DFT results

With DFT-HSE06, we obtain for GaVS4 (Cmcm, No. 63) a calculated VBM–CBM gap of 1.24 eV.